DFT results

formula  system  method  remark  result
interstitial Cl in amorphous InGaZnO4 (cooled at 3 K/ps)  at a site where it rests at charge -1 as a chloride ion, with Cl bonded to Zn at 2.33 Å, Ga at 2.35 Å, Fermi level at the conduction band minimum, against ½Cl2  r²SCAN  a learned potential made the glass; not checked against measurements; one site in one model  formation energy (charge -1) -0.43 eV
HCOO adsorbed on (0001)-oriented Ru precovered with ethylbenzene at 1.3 × 10¹⁴ molecules/cm²  1.59 nm² cell, PhEt: ethylbenzene  r2SCAN+rVV10//rev-vdW-DF2  the same calculation in rev-vdW-DF2 missed its lab check on clean surfaces  formation energy (against H2O(g), CH4(g) and H2(g)) 0.65 eV